First-principles data

regular Al-O bond near the interface of Al2O3 on GaN(0001), 1.6 Å into the amorphous Al2O3 from interface 1, the Ga face, (0001), of GaN against Al2O3, total charge 0, reaction: among the atoms of Al-O + HF, a step that breaks O-Al, Al-O and O-Al and forms Ga-O, O-Al, O-Al, O-Al, Al-O and Al-F by HSE06 + transition-state theory with a kT/h prefactor (remark: one path at one site in one model; a more direct path may be much lower; not checked against measurements) -> log10 of the forward rate per second (at 125 °C) 0.5, log10 of the forward rate per second (at 400 °C) 5.8, log10 of the reverse rate per second (at 125 °C) -2.8, log10 of the reverse rate per second (at 400 °C) 3.9
gas-phase dissociative electron attachment e⁻ + SiH2F(NsBu2) → SiH2(NsBu2) + F⁻ by r2SCAN-D4//ωB97X-D3(BJ) (remark: not checked against measurements) -> minimum energy thermochemically required for the reaction at 0 K 3.20 eV
Ni3Si [Pm-3m], interstitial Cl by r2SCAN + defect scattering theory (remark: not checked against measurements; a host atom left its site as it relaxed; may not be converged with the cell's size) -> specific residual resistivity (dilute limit) 98.2 μΩ cm per at.%
β-Si3N4, interstitial hydrogen (H_i), charge 0, spin 1/2, about C3h symmetry, nucleus: Si with 4 N at 1.73 to 1.74 Å, 3.96 Å from the atom with the most spin, mean of 6 alike by DD-PBE0 on HSE06 geometries (remark: this charge is never the stable one) -> Voronoi spin population of the atom 0.000 electrons
a shorted capacitor of polar (Pca21) ZrO2 (001) between Al(111) electrodes, 8 cation planes thick, fcc Al strained to fit the film, abrupt single-domain model, polarization counted from cubic fluorite by self-consistent HSE06 on r2SCAN+rVV10 geometries (remark: not checked against measurements; the electrode is strained by up to 6.5%; a hybrid is unreliable in the metal) -> normal component of the electric field within the film (negative if directed against the polarisation) 0.6 MV/cm
NbBe3 [R-3m], r2SCAN-optimized geometry by HSE06 + Boltzmann transport with a constant relaxation time (remark: the same calculation in r2SCAN missed its lab check on Hall coefficients for a constant mean free path) -> low-field ordinary Hall constant at 295 K for a field applied along the a direction (positive if hole-like) 1.75 ×10⁻¹⁰ m³/C, initial slope dρ_H/dB of the ordinary Hall resistivity at 295 K for B ∥ c (negative if electron-like) -3.74 ×10⁻¹⁰ m³/C, 295 K ordinary Hall coeff. (low field, avg. over directions, − for electrons, + for holes) -0.081 ×10⁻¹⁰ m³/C
gaseous ReO(OMe)⁺, quartet, cation of: methoxooxorhenium by ωB97M-V//ωB97X-D3(BJ) (remark: the doublet is spin-contaminated, so the true gap may differ much) -> E_el(doublet) − E_el(quartet) 0.46 eV
silanol-terminated SiO2 (α-cristobalite, (101) face) with 4.9 single ≡Si–OH sites per nm², C atom (in C6H18N3Si; bonded to 3 H and N; one of 6 alike) of the adsorbed product of the step O-H* + SiH(NMe2)3 → O-Si(NMe2)3* + H2, coverage = 0.61/nm2 by r2SCAN ΔSCF on r2SCAN+rVV10 geometries (remark: not checked against measurements; the product may have lower forms) -> C 1s binding energy shift with respect to C bound to 3 H and one N in gaseous tris(dimethylamino)silane 0.08 eV, initial-state contribution to ΔE_B(C 1s), referenced to the C site with one N and 3 H neighbors in HSi[N(CH3)2]3(g) 0.59 eV, final-state (screening) part of the C 1s shift (relative to C bonded to 3 H and N in gaseous SiH(NMe2)3) -0.51 eV
ordered Mg0.75Cd0.25Te [P-43m], manganese dopant on a cadmium site (MnCd), alloy with an ordered atomic arrangement by r2SCAN+rVV10 -> number of unpaired electrons (q = 0) 5, on-site magnetic moment of Mn in the 0 charge state, integrated over the PAW sphere 4.40 μB
Mg–Zr pair (neutral atoms, isolated), sign convention: + for a positive Zr end, state: lowest found by scalar-relativistic r2SCAN -> dipole moment at R = 0.5 Å 4.65 D, dipole moment at R = 0.6 Å 3.40 D, dipole moment at R = 0.7 Å 3.60 D, dipole moment at R = 0.8 Å 3.37 D, dipole moment at R = 0.9 Å 3.00 D, dipole moment at R = 1 Å 2.97 D
Ge-I, substitutional tellurium dopant (TeGe), net charge +2 e by DFT (PBEsol) (remark: from a small supercell, whose images affect the defect strongly; the host's gap nearly or wholly closes in this functional) -> stretching force constant between tellurium and each of its 4 nearest germanium atoms 3.7 eV/Å²
gas-phase dissociative ionization e⁻ + Si(NEt2)2 → Si(NEt2) + NEt2⁺ (rearranged) + 2 e⁻ by B2GP-PLYP-D3(BJ)//ωB97X-D3(BJ) (remark: not checked against measurements) -> minimum energy thermochemically required for the reaction at 0 K 8.53 eV